DFT results

[r²SCAN] C3 Co1 S6 Ta6 [C2/m]: density of states within about 0.4 eV of the Fermi level = 0.281 states/eV per atom, spin polarisation near the Fermi level = -6.09 %, largest spin moment on one atom = 1.638 μB
[r²SCAN] As1 Cr1 Zr1 [Pnma]: density of states within about 0.4 eV of the Fermi level = 0.392 states/eV per atom, shear modulus (Hill average) = 84.45 GPa, Young's modulus (Hill average) = 208.3 GPa, largest spin moment on one atom = 3.064 μB, Poisson's ratio (Hill average) = 0.233, longitudinal speed of sound in a polycrystal = 5.820 km/s
[GGA-PBEsol] Fe1 Ga1 Mn1 W1 [P4_222], P = 5 GPa: density of states within about 0.4 eV of the Fermi level = 0.586 states/eV per atom
[GGA-PBEsol] Co1 Ge2 Ir2 Pt1 Si6 [Pm], biaxially strained by -2% in the (001) plane: density of states within about 0.4 eV of the Fermi level = 0.292 states/eV per atom, energy relative to the unstrained cell = 5.281 meV/atom, mean in-plane stress, positive in tension = -2.850 GPa